According to r2SCAN+rVV10, D019 Ti3Ga (space group #194) has a formation energy of -0.36 eV per atom.
According to the study of a defect (r2SCAN, against HSE06's band edges), nickel on the silicon site (NiSi) in Ge1 S4 Si1 (space group #82) has a defect's formation energy in mid-gap, under the growth that favours it of 1.69 eV.
According to r2SCAN meta-GGA, the (201) surface of TbMnO3 (space group Pnma) (remark: may be polar) has a surface energy of 1.36 J/m².
At the GW (G0W0 from r2SCAN) level, Al3 As4 In1 (space group #215) (start: r²SCAN) shows a calculated band gap of 2.44 eV.
According to r2SCAN meta-GGA, O6 Sr1 Y4 (space group #63) has a magnetic moment of 0.00 μB per atom.
At the r2SCAN meta-GGA level, Fe5 Hf6 Ir1 (space group #65) shows a calculated band gap of 0.00 eV.
At the r2SCAN meta-GGA level, a neutral missing calcium atom (VCa) in Ca1 Cd1 Pt1 (space group #62) (under calcium-rich conditions) shows a formation energy of 3.11 eV.
At the r2SCAN meta-GGA level, Ta5Ge3 (space group I4/mcm) shows an elongation of the equilibrium shape of 1, a flatness of the equilibrium shape of 1.23, a share of the equilibrium shape on its main form of face of 29.7 %, a mean surface energy of the equilibrium shape of 2.10 J/m², a formation energy of a 5 nm particle of -0.129 eV per atom and a sphericity of the equilibrium shape of 0.97.
According to DFT (PBEsol), Hf3 N8 Sc5 (space group #166) has a bulk modulus of 238 GPa.
At the HSE06 hybrid DFT level, Ga1 O5 Sr1 Ta1 (space group #15) shows a magnetic moment of 0.00 μB per atom.
According to r2SCAN meta-GGA, As1 K1 Pt1(110) (space group #198) has an adsorption energy of H by r2SCAN of -0.272 eV, an adsorption energy of CO by r2SCAN of -1.42 eV and an adsorption energy of H less that of CO by r2SCAN of 1.15 eV.
At the r2SCAN meta-GGA level, In2 O5 Te1(11-1) (space group #14) shows a surface energy of 0.74 J/m².
According to r2SCAN+U ΔSCF, scaled to measurement, F1 Li1 N8 Si4 Sr4 (space group #104) has an energy of Ce³⁺'s lowest 4f-5d absorption of 2.76 eV and an energy of Ce³⁺'s 5d-4f emission of 2.19 eV.
According to r2SCANh, In31 Os1 P32 (space group #215) has a volume of 25.6 Å³ per atom.
According to r2SCAN meta-GGA, N1 Tl1 Y3(100) (space group #221) has a surface energy of 1.14 J/m².
At the r2SCAN meta-GGA level, Mo1 Nb1(111) (space group #65) shows a surface energy of 2.70 J/m².
According to a hydrogen-like model (on r2SCAN's band mass), a missing nitrogen atom (VN) in In2 Mg1 N2 (space group #166) (remark: a hydrogen-like estimate) has a defect's donor level, below the conduction-band bottom of 0.00 eV and a defect's deepest level, from the nearer band edge of 0.00 eV.
At the r2SCAN meta-GGA level, V4P3 (space group Cmcm) shows a shear modulus of 110 GPa and a Young's modulus of 269 GPa.
According to r2SCAN+rVV10, As1 Hg1 Rb1 (space group #194) has a magnetic moment of 0.00 μB per atom.
According to r2SCAN meta-GGA, Al2 V1 Zn1 (space group #123) has a largest atomic moment of 1.66 μB, a magnetisation of 0.00 T, a size of the spin polarisation at Fermi level of 0.00 % and a lead of parallel spins over the best other order of -37 meV per magnetic atom.
According to HSE06 hybrid DFT, ScInTe3 (space group Cmc21) has a magnetic moment of 0.00 μB per atom.
At the r2SCAN+rVV10 level, Br9 Cs2 K1 Sb2 (space group #164) shows a volume of 36.1 Å³ per atom.
At the r2SCAN meta-GGA level, a nitrogen interstitial (N_i) in Hf1 Nb1 O4 (space group #109) shows a binding energy of one added N atom of -0.57 eV, a volume that one added N atom takes up of -10.8 Å³ and a change of the cell's net moment with one N atom added of 1 μB.
According to r2SCAN meta-GGA, a neutral missing thallium atom (VTl) in Ho1 Tl1 (space group #221) (under thallium-rich conditions) has a formation energy of 1.13 eV.
According to r2SCAN meta-GGA, orthorhombic MgSiN2(110) (space group #33) (remark: may be polar) has a surface energy of 2.43 J/m².
At the r2SCAN meta-GGA level, Ba1 O4 W1 (space group #14) shows a density of 7.18 g/cm³, an energy above competing phases of 35 meV/atom and a cohesive energy of 6.40 eV/atom. In the lab, Ba1 O4 W1 (tetragonal, I41/a) shows a density of 6.4 g/cm³.
According to r2SCAN with the RPA's correction, Cu4 Si1 (space group #87) has a mean energy of a set of vacancies with the RPA's correction of 0.73 eV.
According to r2SCAN+rVV10, Ni1 Se4 V2 (space group #164) has an exfoliation energy of 25.8 meV/Å².
At the r2SCAN+rVV10 level, Cr1 Na1 Se2 (space group #166) shows a shear modulus of 36 GPa and a Young's modulus of 89 GPa.
According to r2SCAN+D4, Hf1 Se6 Ta2 (space group #12) has a shear modulus of 25 GPa and a Young's modulus of 60 GPa.
At the r2SCAN meta-GGA level, Cu63 W1 (space group #225) shows a density of 9.41 g/cm³, an energy above competing phases of 38 meV/atom, a cohesive energy of 3.92 eV/atom and a states at Fermi level of 0.38 per eV per atom.
According to r2SCAN meta-GGA, the (111) surface of CoIr3 (space group Pm-3m) has a surface energy of 2.32 J/m².